| formula | case | functional | remark | most stable charge state for EF at the valence band maximum of orthorhombic HfO2 [e] | stable charge q for EF at the CBM of orthorhombic HfO2 [e] |
|---|---|---|---|---|---|
| V_O near the orthorhombic HfO2(100)/amorphous SiO2 interface | 2.1 Å into the amorphous SiO2 from interface 2, at a site bonded to 2 Si | HISS | one site in one model; shallow levels aren't counted | 2 | 0.00 |